* AgCuPt (P3m1): EAM (force field) isotropic shear modulus μ (Hill approximation) 50.69 GPa, polycrystalline Young's modulus (Hill) 136.4 GPa, elastic constant C11 256.2 GPa, elastic constant C12 131.8 GPa, elastic constant C13 88.24 GPa, elastic constant C33 213.9 GPa
* AsGaInP (No. 156), (0001) plane strained biaxially by +1.2%: DFT (r2SCAN) strain-induced change in total energy 2.962 meV atom⁻¹, mean in-plane stress (negative in compression) 1.662 GPa
* Ca₂O₆SnTi (No. 123): AM05+U calculated lowest direct band-gap energy E_dir 3.062 eV
* CuRu (No. 221): DFT (PBEsol) ρ 11.03 g/cm^3, mean nearest-neighbour distance 2.525 angstrom, a-axis lattice constant 2.916 angstrom, minimum pair distance r_min around Ru sites 2.525 angstrom
* In2NSb (R3m): PBE+D3 electronic DOS in a window of about ±0.2 eV centered on the Fermi energy 0.358 states/eV per atom, mean magnitude of the group velocity on the Fermi surface 4.800 10⁵ m/s
* Lu₂O₄Zn (No. 139): DFT (PBEsol) average electron effective mass 0.33 m₀
* C₄Hf₅Mo (No. 164), at a pressure of 8 GPa: DFT (PBEsol) relative change in volume ΔV/V_0 -4.520 %
* AlGaO₆Y₂ (No. 146): DFT (LDA) (remark: doubtful) hole effective mass m_h* harmonically averaged over directions 1.094 m₀
* GaO₃Y (No. 167): SevenNet-0 (machine-learned potential) wavenumber of the lowest-lying optical phonon at the Brillouin zone centre (negative if imaginary) -132.3 cm⁻¹
* defect chalcopyrite HgGa2Se4 (I-4), -2% biaxial strain in the (110) plane: GLLB-SC hole effective mass m_h* harmonically averaged over directions 0.289 m₀
* CuInSn (No. 8): PET-OMat-S (machine-learned potential) isotropic shear modulus μ (Hill approximation) 21.09 GPa, polycrystalline Young's modulus (Hill) 56.36 GPa, Hill-averaged Poisson ratio 0.336, polycrystalline longitudinal elastic wave velocity v_l 3.395 km s⁻¹, transverse elastic wave velocity in the polycrystal 1.686 km s⁻¹, θ_D from the mean sound velocity 200.5 K
* AgAs₂CaCo (No. 119), under biaxial strain of -1.5% in the (001) plane, other dimensions fixed: DFT (PBE) mean nearest-neighbour distance 2.652 angstrom, minimum distance from Co to its nearest neighbors 2.519 angstrom, longest Co bond length in the first coordination shell 2.519 angstrom